Q: What does r2SCAN give for K₂CdCr₂O₈·2H₂O (P-1) (at a temperature of 300 K)?
A: The median mean free path Λ of thermal energy carriers is 8.9 nm, the median velocity of the phonons responsible for heat conduction is 2.1 km s⁻¹ and the median phonon scattering time for heat-carrying modes is 3.7 ps.

Q: What does r2SCAN+SOC give for holes in K2SO3 (P-3m1) (remark: The holes are so heavy that they may hop rather than move in bands, which the calculation assumes)?
A: The 300 K Seebeck coefficient when doped to 1e+18 carriers per cubic centimeter is 745 uV/K, the 300 K Seebeck coefficient when doped to 1e+19 carriers per cubic centimeter is 546 uV/K, the 300 K Seebeck coefficient when doped to 1e+20 carriers per cubic centimeter is 349 uV/K and the 300 K Seebeck coefficient when doped to 1e+21 carriers per cubic centimeter is 160 uV/K.